Calculated properties

reaction Rh(CH2CHCCH2)(Cp)* → Rh(Cp)* + CH2CHCCH2* on Rh(211)
functional: rev-vdW-DF2
length of the breaking Rh-C bond in the transition state: 2.59 Å
ν_imag of the transition state (magnitude, slab frozen): 31 1/cm
Bader charge on the adsorbate in the transition state (net): -0.39 e
ZPE correction to the forward barrier: -0.01 eV